DFT results

When a surface Co atom (bonded to 2 H and 9 Co; 0.1 Å above the adsorbate-free surface's top heavy atom) beside reacted AsH3 (split into As (on Co) and 3 × H (on Co)) on adsorbate-free Co (0001) facet (θ = 1.19 nm⁻²) is calculated with r²SCAN+rVV10 (remark: other products may be lower), the shortest bond length Co-H is 1.71 Å, the longest bond length Co-H is 1.73 Å, the shortest bond length Co-Co is 2.43 Å and the longest bond length Co-Co is 2.49 Å. When gaseous MoF2(NH2) (name: amidodifluoromolybdenum) is calculated with binary-encounter-Bethe (BEB) theory on Hartree-Fock orbitals with an ωB97M-V threshold (remark: not checked against measurements; Hartree-Fock's electronic state may differ from DFT's), the total electron-impact ionization cross section at 10 eV is 0.0771 Å², the total electron-impact ionization cross section at 12 eV is 0.256 Å², the total electron-impact ionization cross section at 15 eV is 0.842 Å², the total electron-impact ionization cross section at 20 eV is 2.23 Å², the total electron-impact ionization cross section at 30 eV is 4.84 Å² and the total electron-impact ionization cross section at 50 eV is 7.32 Å². We ran r2SCAN meta-GGA on cleavage on the (110) plane of TiSi2 (space group Fddd) (C54 structure, axes b < a < c, cut between atomic planes 0.72 Å apart, with Si outermost on both sides) (remark: r2SCAN probably overstates the clean faces' magnetism) and found that its traction (at a rigid opening of 1.05 Å) is 27.5 GPa, its traction (at a rigid opening of 1.4 Å) is 20.6 GPa, its traction (at a rigid opening of 1.9 Å) is 10.4 GPa, its traction (at a rigid opening of 2.6 Å) is 3.63 GPa and its traction (at a rigid opening of 3.6 Å) is 1.03 GPa. We ran RPBE//r²SCAN+rVV10 on the reaction SiH2Cl2(g) → SiH2Cl* + Cl* (dissociative adsorption; the two halves go to facing atoms of two dimer rows) at whichever two nearby dimer atoms give the lowest path (bare Ge and bare Ge) on clean Si(001)-2×1, with its top three layers of Ge (2.36 nm² cell) (remark: not checked against measurements) and found that its adsorption energy before reaction (negative if bound) is 0.19 eV and its reaction energy (from the separated reactants to the product) is -0.28 eV. When wurtzite-structure GaN with an overall cation-site Sc fraction of 33.3% and the dopants filling adjacent cation layers along c in turn (Ga₃₂Sc₁₆N₄₈ cell relaxed to zero stress, spatially uniform P reversal passing through the layered hexagonal configuration) is calculated with r²SCAN+rVV10, the volume per cation site (at the transition state) is 23.40 Å³, the c/a ratio (at the transition state) is 1.278 and the calculated band gap (at the transition state) is 2.03 eV. When an O atom (bonded to 4 In at 2.18 to 2.31 Å) in amorphous InGaZnO_x (In/Ga/Zn molar ratio 4/2/3) (non-defective cell, melt-quench realization 3) is calculated with r2SCAN meta-GGA (remark: such values missed their lab check; a learned potential made the glass), the quadrupole coupling C_Q of ¹⁷O is -2.30 MHz and the field-gradient asymmetry η is 0.59. We ran LAK + defect scattering theory on off-center H on Si's site in Ni2Si (space group Pnma) (remark: not checked against measurements) and found that its residual resistivity in the dilute limit (averaged over directions) is 15.3 μΩ cm per at.%. When the gas-phase reaction Si(NCO)4 + NH3 → Si(NCO)3(NH2) + HNCO is calculated with CCSD(T)//PBE0-D3(BJ) (remark: not checked against measurements), the reaction enthalpy at 298 K is 24.1 kJ/mol. When gaseous SnCl3(NMe2) (name: trichloro(dimethylamido)tin) is calculated with ωB97X-D3(BJ), the shortest Sn-Cl distance (center to ligand) is 2.287 Å, the longest Sn-Cl distance (center to ligand) is 2.302 Å, the Sn-N distance is 1.980 Å, the smallest Cl-Sn-Cl angle is 107 degrees, the largest Cl-Sn-Cl angle is 110 degrees and the smallest Cl-Sn-N angle is 109 degrees. We ran LAK on orthorhombic NiYGe₃ (space group No. 65) (structure optimized with r2SCAN, axes chosen so that b > c > a) and found that its ballistic conductance per area (across the (111) plane) is 0.392 ×10¹⁵ S/m². When orthorhombic InHg₁₀Ba₃ (space group No. 71) (lattice parameters a < b < c) is calculated with r2SCAN meta-GGA, the lattice constant a is 5.237 Å, the lattice constant b is 10.085 Å and the lattice constant c is 15.241 Å. We ran HSE06 on r²SCAN geometries on an In atom (neighbours O at 1.99, 2.09, 2.15, 2.17 and 2.23 Å; nearest metal Zn at 2.93 Å; 2.33 Å from the defect) at an O vacancy (charge +2; the missing O was bonded to 3 In and 1 Zn; nearest metals In at 2.3 Å, In at 2.3 Å, Zn at 2.6 Å, In at 2.6 Å and In at 3.7 Å) in amorphous InGaZnO_x (In/Ga/Zn molar ratio 5/1/3) (remark: such values missed their lab check, which had only other elements; a learned potential made the glass; the sign means little, as η is near 1) and found that its quadrupole coupling C_Q of ¹¹⁵In is -290 MHz and its field-gradient asymmetry η is 0.92. When a Zn atom (bonded to 5 O at 1.92 to 2.35 Å) in low-density amorphous InGaZnO₄ (5.53 g/cm³) (non-defective cell, melt-quench realization 3) is calculated with HSE06 on r²SCAN geometries (remark: such values missed their lab check; a learned potential made the glass), the quadrupole coupling C_Q of ⁶⁷Zn is 15.7 MHz. We ran r2SCAN meta-GGA on hcp-Ru STGB (11-22)[1-100] with Mo solute (0.95 nm² per solute atom) (remark: only its sign was checked against measurements; the host has moments that may be an artifact) and found that its Rice-Wang change in the work of separation per solute atom (negative if embrittling) (solute left where the cleavage finds it) is 0.21 eV and its change in the work of separation per area (solute left where the cleavage finds it) is 0.04 J/m². When CH2NH adsorbed on Si-terminated tetragonal MoSi2(112) is calculated with r²SCAN+rVV10//rev-vdW-DF2 (remark: the same calculation in rev-vdW-DF2 missed its lab check on binding energies), the harmonic free energy of adsorption at 10 Pa (200 °C) is -0.65 eV, the harmonic free energy of adsorption at 10 Pa (300 °C) is -0.38 eV and the harmonic free energy of adsorption at 10 Pa (400 °C) is -0.12 eV. We ran r²SCAN+rVV10 on coherently strained Pt on Ti(0001) and found that its biaxial misfit strain (positive if stretched) (against its own fcc (111)) is 5.5 %. We ran r2SCAN meta-GGA on an O vacancy (charge +1; the missing O was bonded to 3 Ga and 1 Zn; nearest metals Ga at 1.6 Å, Zn at 2.2 Å, Ga at 2.5 Å, Ga at 2.5 Å and Ga at 3.2 Å) in amorphous ternary oxide containing gallium and zinc in a mole ratio of 5 to 1 (remark: not checked against measurements; a learned potential made the glass; this form is never the stable one in HSE06) and found that its standard deviation of the whole ESR pattern from In, Ga and H hyperfine splittings is 135.3 mT, its standard deviation of the whole ESR pattern from In, Ga and H hyperfine splittings (without the nucleus that adds most) is 6.3 mT and its participation ratio of the spin (as a share of a cell of about 170 atoms) is 0.024. We ran CCSD(T)//ωB97X-D3(BJ) on gaseous ZrClI (name: chloroiodozirconium) (remark: not checked against measurements; probably a little low, as the bonds to iodine come out too short) and found that its vertical electron affinity is 1.51 eV. When the ClF + F⁺ + 2e⁻ channel in the electron ionization of gas-phase ClF₂ is calculated with PBE0-D3(BJ)//ωB97X-D3(BJ) (remark: not checked against measurements), the thermochemical threshold energy at 0 K is 18.39 eV. When the reaction O-H* + SiH2(NEt2)2 → O-SiH2(NEt2)* + HNEt2 (first ligand exchange) on hydroxylated α-Al₂O₃ substrate, (0001) face, bridging OH site density 15.3 nm⁻² (periodic surface cell, 1.37 nm²) is calculated with rev-vdW-DF2//r²SCAN+rVV10 (remark: r2SCAN+rVV10 missed its lab check on barriers), the activation barrier (from the adsorbed state) is 0.55 eV, the transition-state energy (relative to the separated reactants) is -0.13 eV, the reverse barrier (from the adsorbed products) is 1.05 eV and the overall barrier (largest rise from any state to a later one, desorption included) is 0.55 eV. When H interstitial in amorphous In-Ga-Zn-O (In:Ga:Zn = 2:2:1) (number of atoms: 168, sample index: 2, Fermi level: CBM, reference: ½H₂) is calculated with HSE06 (relaxed in HSE06) (remark: a learned potential made the glass; not checked against measurements), the formation energy at the most stable site (charge +1) is -1.32 eV, the formation energy at the most stable site (charge -1, counting only the hydride at -1) is 0.18 eV and the formation energy at the most stable site (charge -1, as a hydroxyl beside two trapped electrons) is -0.10 eV. We ran r2SCAN meta-GGA on F-doped amorphous In-Ga-O (one F_O, In:Ga = 1:2) (charge -1, as a fluoride ion, with two electrons trapped near it, with F bonded to Ga at 1.99 Å, Ga at 2.19 Å, Ga at 2.20 Å, Ga at 2.26 Å) (remark: a learned potential made the glass) and found that its highest harmonic wavenumber of the defect's atoms, with the host held is 406 cm-1 and its Bader charge of that F is -0.82 e. We ran r2SCAN meta-GGA on a Ga atom (bonded to 5 O; 3.81 Å from the defect) at an O vacancy (charge 0; the missing O was bonded to 2 In and 1 Ga; nearest metals In at 2.2 Å, In at 2.3 Å, Ga at 2.9 Å, In at 3.0 Å and Zn at 3.4 Å) in amorphous InGaZnO_x (In/Ga/Zn molar ratio 2/3/1) (remark: not checked against measurements; a learned potential made the glass; it may ionize in a larger cell; with the core hole its sign may differ) and found that its initial-state Ga 1s binding-energy shift (relative to its element's mean in the defect-free film) is 0.43 eV and its initial-state Ga 1s binding-energy shift (relative to the same atom without the defect) is 0.06 eV. When a Zn atom (neighbours O at 1.92, 1.94 and 2.04 Å; H at 1.84 Å; nearest metal Ga at 2.89 Å; 1.84 Å from the defect) at an O vacancy holding one H (charge 0; as H on metal; the missing O was bonded to 2 Ga and 2 Zn; nearest metals Ga at 1.6 Å, Ga at 1.7 Å, Zn at 2.1 Å, Zn at 2.4 Å and Zn at 2.9 Å) in amorphous ternary oxide containing gallium and zinc in a mole ratio of 1 to 1 is calculated with HSE06 on r²SCAN geometries (remark: a learned potential made the glass; this form is never the stable one in HSE06), the net s spin on the atom (in its PAW sphere) is 0.009 electrons, the net p spin on the atom (in its PAW sphere) is 0.013 electrons and the net d spin on the atom (in its PAW sphere) is 0.006 electrons.